Within r²SCAN+rVV10 shifted to the HSE06 gap, tetragonal BiSrCs (space group P4/nmm) is found to have a computed onset energy in excess of the band gap E$_{g}$ of 0.38 eV, a direct optical absorption onset E$_{onset}$ at 10 μm⁻¹ of 2.19 eV, an α at 589 nm (direct transitions only) of 5.3 per μm and an ideal solar cell efficiency η (thickness L = 0.5 μm, direct absorption) of 20.3 %.
Within r²SCAN, orthorhombic GaIrNb$_{14}$ (space group Cmmm) is found to have an average QTAIM charge of Nb of 0.19 e, an average QTAIM charge of Ir of -1.90 e and an average QTAIM charge of Ga of -0.74 e.